Computed values

Cd4S3Se in R3m, -1% biaxial strain in the (0001) plane / PBE+D3(BJ) / electron band mass: 0.10 m0
willemite-II Si3N4 in I-43d, -1.5% uniaxial strain along [001] / PBE (remark: doubtful) / electron band mass: 0.61 m0; vs experiment: Si3N4 (amorphous): electron mass 0.5 m_e (film, approximate value)
Zn₂VAsO₇ in C2/m / PBEsol / electron band mass: 2.58 m0
SnAl₂GeO₆ in R3, +2.4% biaxial strain in the (0001) plane / PBEsol / electron band mass: 0.72 m0